We ran r2SCAN molecular dynamics on the recoil ejection of TiF from the surface of TiN (100) (bare starting surface, added fluorine coverage 8.4 nm⁻²) (kick along the outward normal to the group TiF as a whole, which has 5 Ti-N bonds to the surface and whose Ti lies 1.77 Å below the highest atom, 0.71 nm² cell at 0 K, one trajectory after a recoil of 10.97 eV) and found that its backward pull on the TiF unit 9.38 fs into the trajectory is 2.61 eV/Å, its backward pull on the TiF unit 19.57 fs into the trajectory is 3.81 eV/Å, its backward pull on the TiF unit 30.59 fs into the trajectory is 3.83 eV/Å, its backward pull on the TiF unit 43.28 fs into the trajectory is 1.72 eV/Å, its backward pull on the TiF unit 55.18 fs into the trajectory is 1.11 eV/Å and its backward pull on the TiF unit 70.03 fs into the trajectory is 0.88 eV/Å.